First-principles data

Formula, Space group, System, Functional, Remark, Result, observed
Na4TlBr5, "I4/m, #87", -, r2SCAN+rVV10, -, share of Tl s in the valence edge 36 %, -
NaSn2IrS6, "C2/m, #12", -, PBE, -, volume 25 Å³/atom, -
Tl2Cd3Se4, "Pnma, #62", -, r2SCAN+rVV10, -, density 6.93 g/cm³; cohesive energy 2.76 eV/atom, -
CoNi8In7, "Cm, #8", -, r²SCAN, the magnetic order is undecided, largest atomic moment 1.72 μB; magnetisation 0.09 T; size of the spin polarisation at Fermi level 11 %, -
K2ReBr6, I4/m, -, r2SCAN+rVV10, -, formation energy -1.2 eV/atom, "K2ReBr6 (Fm-3m): formation enthalpy -1036 kJ/mol (single crystal, 298 K)"
LuZrNi2, Amm2, -, r²SCAN, -, formation energy -0.4 eV/atom, -
Mg3H(BH4)5, "Cc, #9", -, r²SCAN, -, volume 10 Å³/atom, -
NaBa2NCl2, P-3m1, -, r2SCAN+rVV10, -, net magnetic moment 0.0 μB/atom, -
CsCaCl3, I4/mcm, -, r2SCAN0, -, computed least direct gap 7.91 eV; density 2.93 g/cm³; energy above competing phases -16 meV/atom, CsCaCl3 (Pm-3m): density 2.9 g/cm³
LaIr3PtBe4, "I4mm, #107", -, r²SCAN, -, bulk modulus 160 GPa, -
Cs3BiTe4, "Cmc2_1, #36", -, PBE, -, volume 52 Å³/atom, -
Rb2NiPdF6, "P6_3/mmc, #194", -, r2SCAN+U, -, density 4.91 g/cm³; energy above competing phases 6 meV/atom, -
MnIr2Zn, "Fm-3m, #225", -, r²SCAN, -, formation energy -0.3 eV/atom, -
Nd3MnAlS7, "P6_3, #173", -, r²SCAN, -, volume 22 Å³/atom, -
BaPdAs2, "Cmcm, #63", -, r²SCAN, -, volume 28 Å³/atom, -
CsAgP2, "C2/m, #12", -, r2SCAN+rVV10, -, formation energy -0.2 eV/atom, -
NiMnO(SO4), "Imma, #74", -, r²SCAN, -, largest atomic moment 4.05 μB; magnetisation 0.00 T; lead of parallel spins over the best other order -68 meV per magnetic atom, -
LaSn, Cmcm, -, PBE, -, formation energy -0.8 eV/atom, -
LiTaNbO5(OH), "P1, #1", -, r2SCAN+rVV10, -, net magnetic moment 0.0 μB/atom, -
Na2AgMnCl6, "P2_1/c, #14", -, r2SCAN+U, -, largest atomic moment 4.18 μB; magnetisation 0.21 T; size of the spin polarisation at Fermi level 100 %; lead of parallel spins over the best other order 51 meV per magnetic atom, -
HfSCl, "Pmmn, #59", -, r2SCAN+rVV10, -, volume 22 Å³/atom, -
TlAgF6, "P-1, #2", -, r²SCAN, -, volume 13 Å³/atom, -
EuBiO4, P2/c, "species: H2, start: crystal", r2SCAN+rVV10, -, mass that the first step takes up as H2 0.28 %, -
CoMn2HF5, P2/m, -, r2SCAN+U, -, formation energy -2.2 eV/atom, -
diiodine trioxide (I2O3), "Cmcm, #63", -, r2SCAN+rVV10, -, volume 19 Å³/atom, -
cuprous ferrite (CuFeO2), "P4_12_12, #92", -, r²SCAN, -, formation energy -1.1 eV/atom, CuFeO2 (R-3m): formation enthalpy -512.9 kJ/mol (298 K)
K2MnSe4, "I-42d, #122", -, r²SCAN, -, largest atomic moment 4.20 μB; magnetisation 0.00 T; lead of parallel spins over the best other order -42 meV per magnetic atom, -
HfMoO4(TeO3), "P3m1, #156", -, r2SCAN+D4, -, density 5.90 g/cm³; energy above competing phases 61 meV/atom, -
MnCrOF5, "P1, #1", -, r2SCAN+rVV10, -, computed least direct gap 0.67 eV, -
CdAlCl5, "I-4, #82", -, HSEsol, -, net magnetic moment 0.0 μB/atom, -
PaCoGe, "Pnma, #62", -, r²SCAN, -, formation energy -0.6 eV/atom, -
Gd6AlSb2, "P-62m, #189", -, PBE, -, formation energy -0.7 eV/atom, -